First-principles data

Within PBEsol+DMFT, Ca₂Rh₃P [R3̄m] is found to have a calculated band gap of 0.00 eV.
Within HSE06, KAuCdS2 [P2/c] (+0.5% uniaxial strain along [100]) is found to have a calculated band gap of 3.00 eV.